Calculated properties

formula, space group, case, method, remark, result
CuGa3P2Se2, #115, "Si at the P position, 25% Si", r2SCAN meta-GGA, -, lattice constant a 3.896 Å; cell length c 11.22 Å; avg. dopant–NN distance (4 neighbors) 2.364 Å; change in cell volume per atom 1.305 %
BaAg2Al2, P4/nmm, -, vdW-DF-C09, -, "near-Fermi-level density of states (DOS, window half-width ≈ 0.4 eV) 0.615 states/eV per atom"
L12 FePd3, -, "Al at the Fe position, 1 in 8", r2SCAN+rVV10, -, "near-Fermi-level density of states (DOS, window half-width ≈ 0.4 eV) 0.676 states/eV per atom; spin polarization near the Fermi level -35.93 %; total spin magnetic moment of the cell 31.05 μB; largest local magnetic moment (spin contribution) 3.567 μB"
PbFCl-type NdSF(0 0 1) surface, -, 20.4 Å film, DFT (PBEsol), -, E_vac − E_CBM 5.52 eV
K2MnI6, Fm-3m, -, DFT (PBEsol), -, net spin moment 0.35 Bohr magnetons per atom
Sc2Zn, #62, -, HSE06 hybrid DFT, doubtful: it includes the strain energy of another functional's geometry, heat of formation -0.31 eV atom⁻¹
CaRuP, #129, -, MS-PBEl, -, "near-Fermi-level density of states (DOS, window half-width ≈ 0.2 eV) 0.648 states/eV per atom"
NbV3Cr2Co2, #107, -, DFT-LDA, doubtful: it includes the strain energy of another functional's geometry, mixing energy relative to V2CrCo and Nb2CrCo in the P4/mmm structure 48.20 meV/atom